YPo (P6_3/mmc) | r2SCAN+SOC | density of states within about 0.2 eV of the Fermi level 0.655 states/eV per atom
VPd7 (I4/mmm), +2% (110) biaxial strain | DFT-PBEsol (remark: doubtful: the average over energy may be far from the value at the Fermi level itself, and can even change the other way) | density of states within about 0.2 eV of the Fermi level 1.079 states/eV per atom
MgHfPtZn (P4_2/mmc) | LDA (VWN) | density of states within about 0.2 eV of the Fermi level 0.470 states/eV per atom
Sr4ZnSi3 (Pmm2) | DFT (LDA) | density of states within about 0.2 eV of the Fermi level 0.470 states/eV per atom